Simulation summary

According to r2SCAN meta-GGA, Li2 O6 Sn1 W1 (space group #146) has a ΔHf of -2.24 eV per atom. According to DFT (PBEsol), Bi1 Li2 Nb1 Se6 (space group #148) has a ΔHf of -0.50 eV per atom. At the PET-OMat-S (machine-learned potential) level, WTaN2 (space group P3m1) shows a ΔHf of -0.42 eV per atom. According to DFT (PBE), Al3 Pd4 Si1 (space group #146) has a ΔHf of -0.81 eV per atom. At the DFT (PBEsol) level, NbSiC2 (space group P3m1) shows a ΔHf of 0.02 eV per atom. At the DFT (PBEsol) level, a sheet of MnPTe3 (remark: doubtful: it includes the strain energy of another functional's geometry) shows a ΔHf of 0.07 eV per atom. According to DFT-LDA, Mo1 Pb1 Se4 (space group #156) has a ΔHf of -0.11 eV per atom. At the DFT-LDA level, TiNbCu2 (space group Pmm2) (remark: doubtful: it includes the strain energy of another functional's geometry) shows a ΔHf of 0.17 eV per atom.